First-principles data

Calculations on a (001)-oriented slab of LaSrI4 (about 9 Å thick) with PBE yield a lattice parameter a of 10.36 Å, a cell parameter along the b axis of 15.05 Å, a mean nearest-neighbour (NN) spacing of 3.267 Å and a vertical distance between the top and bottom atoms of 8.366 Å.
With r2SCAN, we obtain for orthorhombic ordered PtGe0.5Si0.5 (No. 31) a volume of 15.8 Å³/atom.
With HSE06+D3(BJ), we obtain for the (11-20) surface plane of rhombohedral ordered Rb0.5K0.5H (No. 166) (6.2 Å film) an ionization potential (IP) of 3.93 eV.
Calculations on the (001) surface plane of eta-Sn4Au (No. 68) (9.8 Å film) with r2SCAN yield a work function Φ of 4.43 eV.
With PBE, we obtain for the (001) surface plane of CaC2-type BaO2 (3.5 Å film) a surface energy γ of 0.25 J/m2.
Calculations on neutral indium on the aluminum site (In_{Al}) (site 2 of 3) in rhombohedral ordered In0.5Al1.5O3 (No. 146) (40-atom cell) with PBEsol yield a calculated width of the largest electronic gap close to E_F of 3.596 eV and a calculated E_LUMO − E_HOMO of 3.596 eV.
With PBEsol, we obtain for a neutral tin vacancy defect (v_{Sn}) (next to 14 Li) in orthorhombic Sn2Li7 (No. 65) (36-atom cell) a mean radial shift ⟨Δr⟩ of the defect's first neighbours (negative if inward) of 0.088 Å and a largest host-atom relaxation distance of 0.346 Å.
With PBE+D3(BJ), we obtain for a two-dimensional (2D) nanosheet of hexagonal InTe (No. 194) (1 layer) an energy of cleavage of 0.30 J/m2.
Calculations on a two-dimensional (2D) nanosheet of monoclinic MoSeTe (No. 6) (2 layers) with LDA yield an energy of cleavage of 0.17 J/m2.
Calculations on a neutral titanium vacancy defect (v_{Ti}) in trigonal TiS2 (No. 164) (27-atom cell, S-rich) with LDA (remark: doubtful: it includes the strain energy of another functional's geometry) yield a defect formation enthalpy ΔH_f of 2.83 eV.
Calculations on the (100) surface plane of monoclinic Ti2BC (No. 11) (4.4 Å film) with rev-vdW-DF2 yield an average DOS within approximately ±0.2 eV of the Fermi level of 0.537 states/eV per atom.
With PBEsol, we obtain for rhombohedral Si4CGe3 (No. 160) an average DOS within approximately ±0.4 eV of the Fermi level of 0.114 states/eV per atom.